r2SCAN+rVV10 predicts that the (100) surface plane of PdAlTe₂ (I4̄2d, #122) has a work function of 5.00 eV. DFT (r2SCAN) predicts that Li₂Ca₂SiTe (Pmc2₁, #26) has a formation energy of -0.89 eV per atom. DFT (r2SCAN) predicts that Ge₂(CN₂)N₂ (Pbca, #61) has a net magnetic moment of 0.00 μB per atom. r2SCAN+rVV10 predicts that Na₂Ge₂Se₅ (Pna2₁, #33) has a net magnetic moment of 0.00 μB per atom. DFT-PBEsol predicts that the (210) surface plane of VW (Pm3̄m, #221) has a surface energy of 3.55 J/m². DFT (r2SCAN) predicts that an interstitial He atom in NaTa₆C₆ (I4/mmm, #139) has a binding energy of one added He atom of -1.03 eV, a volume that one added He atom takes up of 3.5 Å³ and a change of the cell's net moment with one He atom added of 0.00 μB. PBE0 gives MgGa2GeO6 (R3) a theoretical least direct gap of 5.76 eV, a theoretical band gap with spin-orbit coupling of 5.59 eV and a density of 5.76 g/cm³. revTPSS gives VZn₂Al (P4/mmm, #123) a net magnetic moment of 0.00 μB per atom. DFT (r2SCAN) gives the (112) surface of SrAu2Al2 (P4/nmm) (remark: on (112), nearest to Al and Au) a barrier to splitting gaseous NH3 in r2SCAN of 0.14 eV, a barrier to splitting adsorbed NH3 in r2SCAN of 0.96 eV, a transition-state energy for splitting NH3 in r2SCAN of 0.14 eV and an energy of NH3's fragments side by side in r2SCAN of -1.09 eV. DFT (r2SCAN) gives NiNb₂₉N₅₀ (Amm2, #38) a theoretical band gap of 0.00 eV. DFT (r2SCAN) gives Ni₄Cu₂₀Be₂₂PbSn (Amm2, #38) an elongation of the equilibrium shape of 1.01, a flatness of the equilibrium shape of 7.56, a share of the equilibrium shape on its main form of face of 79 %, a mean surface energy of the equilibrium shape of 0.56 J/m² and a formation energy of a 5 nm particle of -0.044 eV per atom. hybrid DFT (HSE06) predicts that Sr₂MgO₂Br₂ (I4/mmm, #139) has a theoretical band gap of 5.40 eV. r2SCAN+rVV10 gives BaSnAs2 (I4/mcm) a formation energy of -0.80 eV per atom. a learned potential, on slabs that it relaxed and DFT didn't predicts that iron oxyfluoride (Pbam, #55) has a mean surface energy of the equilibrium shape, from slabs that a learned potential relaxed and DFT didn't of 0.98 J/m², a share of the equilibrium shape on its main form of face, from slabs that a learned potential relaxed and DFT didn't of 40 %, a flatness of the equilibrium shape, from slabs that a learned potential relaxed and DFT didn't of 1.6, an elongation of the equilibrium shape, from slabs that a learned potential relaxed and DFT didn't of 1.22 and a sphericity of the equilibrium shape, from slabs that a learned potential relaxed and DFT didn't of 0.88. r2SCAN+rVV10 gives NaCaAlH₂F₄ (P321, #150) a shear modulus of 24 GPa and a Young's modulus of 63 GPa. RPBE gives the (100) surface plane of NaLiRh₅CuAu₄In₂₀ (Cm, #8) an adsorption energy of whole CO2 in RPBE of -0.54 eV.